Simulation summary

amorphous In2O3, O atom (bonded to 4 In at 2.07 to 2.30 Å) (the higher in coupling of 2 such), quenched, defect-free, sample ID 5 by LAK on r2SCAN geometries (remark: such values missed their lab check; a learned potential made the glass) → ¹⁷O C_Q 2.33 MHz
one Ge atom adsorbed on θ-TaN(0001) with NH occupying every site of the next N layer by rev-vdW-DF2 (remark: not checked against measurements; an idealized termination) → E_ads (vs. isolated atom, negative = bound) -3.256 eV
hexagonal BN, O–N defect pair (O(N)–N(B)), at the experimental lattice constant, q = +1, point group Cs by HSE06 → ⟨d(N–N)⟩ over 2 N neighbors of the defect N 1.308 Å, mean O–B distance (defect O to 2 B neighbours) 1.377 Å
YAG (Y3Al5O12) (Ia-3d), Ca substitutional on Y, growth conditions chosen to minimise the dopant's formation energy, chemical potentials of -5.38 eV (Ca) and -8.23 eV (Y) referenced to the elements by r2SCAN with HSE06 band edges + a polaron self-interaction correction (remark: not checked against measurements) → formation energy at the VBM for charge state 0 1.38 eV
the reaction CHCNH2* → CHCNH* + H* on Co/Si-terminated CoSi2(110) by harmonic transition-state theory on rev-vdW-DF2 (remark: this method missed its lab check on barriers) → log₁₀ of the forward rate constant kf (s⁻¹) at 200 °C -0.4, log₁₀ of the forward rate constant kf (s⁻¹) at 300 °C 1.8, log₁₀ of the forward rate constant kf (s⁻¹) at 400 °C 3.4, log10 kb (s⁻¹ per site, unit coverages) at 300 °C 5.0, log10 of the reactive sticking coefficient at 300 °C 0.0
a bilayer of MoSSe (S-Mo-Se from the bottom) on MoSSe (Se-Mo-S from the bottom) in AbA BcB stacking, under a vertical pressure of 2 GPa, sites lettered from the bottom, anions in capitals by r2SCAN+rVV10 (remark: not checked against measurements) → bottom-to-top interlayer electron transfer Δn 3.35 ×10¹² cm⁻²
amorphous In-Ga-Zn oxide (In:Ga:Zn = 1:2:1), O atom (bonded to 3 In and 1 Zn; 3.99 Å from the defect) at interstitial H (charge +1; as a hydroxyl; nearest metals Ga at 2.3 Å, Ga at 2.6 Å, In at 2.7 Å, Ga at 2.8 Å and In at 3.0 Å) by HSE06 on r2SCAN geometries (remark: such values missed their lab check; a learned potential made the glass) → ¹⁷O C_Q 2.99 MHz
SiHF2 adsorbed on Si-terminated Mo5Si3(110) by rev-vdW-DF2 (remark: this method missed its lab check) → ΔE_form with HF, SiH4 and H2 gases as the energy reference -3.81 eV
product complex of the gas-phase protolysis NiCp(NO) + HI → NiI(NO) + CpH, spin singlet by ωB97X-D3(BJ) (remark: spin-contaminated) → entropy difference ΔS vs. free reactants (298 K, 1 bar) -104.9 J/(mol K), q_Hirshfeld (first reactant fragment) 0.27 e, magnitude of the summed atomic spin populations of the first reactant 0.04
aqueous peracetic acid with HF oxidizing the Ge-Ge bond of the germanium model cluster GeH(GeH3)(OH)-GeH3, nonconcerted oxidation, 3 additional explicit H₂O, 1 M preformed etchant complex by r2SCAN-D4/SMD//B3LYP-D4 (remark: this method missed its lab check; B3LYP-D4 and ωB97M-V disagree, so the saddle may be misplaced; ωB97M-V's barriers for Ge and SiGe are far above those from measured etch rates) → Gibbs free energy barrier at 25 °C (largest rise from the reactants or any preceding minimum) 59.0 kJ/mol, log10 of the reaction rate per bond in 1/s from the Eyring equation at 25 °C with the preassociated etchant complex at 1 M 2.5
O interstitial near the interfaces of HfO2 on SiO2 on Si(001), 2.7 Å into the amorphous SiO2 from interface 2, the first interface of SiO2 with HfO2, bonded to 2 Si at charge -1, bonded to 2 Si at charge -2 by HSE06 (remark: one site in one model; its rebonding leaves an atom further out short of a bond; this method missed its lab check) → isotropic 29Si hyperfine parameter at the most spin-polarized atom in charge state -1 -260.3 MHz
alpha-GaN, Zn–Zn defect pair (Zn(Ga)–Zn(Ga)), charge 0, spin 1, about Cs symmetry, nucleus: N with 2 Ga at 1.93 Å and 2 Zn at 2.06 Å, with the most spin by HSE06 (remark: probably depends on the cell's size) → smallest-magnitude principal value of the ¹⁴N hyperfine tensor 0.77 MHz, ¹⁴N HFC principal value Aii (second largest in magnitude) -4.84 MHz, A(¹⁴N) principal value (largest in magnitude) 34.4 MHz, core contribution to A_iso(¹⁴N) -15.3 MHz
zb-ZnS(110) at one H2S per top-layer Zn, with 1/3 of the H2S dissociated into SH and H, reaction S-H* + SiMe3(NMe2) → S-SiMe3* + HNMe2 (first ligand exchange), A = 1.22 nm² per surface cell by RPBE//r2SCAN+rVV10 (remark: r2SCAN+rVV10 missed its lab check on barriers; a barrierless path may exist; a higher saddle may lie on the way; a lower path may exist; the reference surface relaxed to a lower form; the saddle covers only a later part of the step; the saddle covers only part of the step) → barrier for the back reaction of the adsorbed products 1.14 eV
diamond-cubic Ge, N–Al defect pair (N(Ge)–Al(Ge)), at the measured lattice, charge -2, Cs symmetry, atom: the defect's N, with 1 Al and 2 Ge as neighbours by r²SCAN (remark: the cell may be too small) → Einstein frequency along the stiffest axis (all other atoms fixed) 601 cm⁻¹, second-highest vibrational wavenumber from the single-atom partial Hessian (all other atoms frozen) 569 cm⁻¹, Einstein wavenumber along the softest principal axis (all other atoms fixed) 219 cm⁻¹
amorphous In-Ga-O with In:Ga = 1:5, Ga atom (bonded to 4 O at 1.81 to 1.88 Å) (the lower in coupling of 2 such), quenched, defect-free, sample ID 6 by LAK on r2SCAN geometries (remark: such values missed their lab check; a learned potential made the glass; the sign means little, as η is near 1) → gallium-71 quadrupolar coupling C_Q -12.1 MHz
amorphous SiO2 with a surface OH density of 4.1 nm⁻², reaction O-H* + O-GeBr3* → (O)2GeBr2* + HBr (later ligand exchange; following O-H* + GeBr4 → O-GeBr3* + HBr; the grafted Ge is bonded to one O of the surface), in-plane supercell area of 1.45 nm² by transition-state theory on HSE06-D3(BJ)//r2SCAN+rVV10 with a ωB97M-V cluster correction (remark: r2SCAN+rVV10 missed its lab check on barriers; one patch of a glass that a learned potential made) → log10 of the first-order rate constant for barrier crossing in 1/s at 100 °C -5.3, log10 of the first-order rate constant for barrier crossing in 1/s at 200 °C -1.7, log10 of the first-order rate constant for barrier crossing in 1/s at 300 °C 0.7, log10 of the first-order rate constant for barrier crossing in 1/s at 400 °C 2.3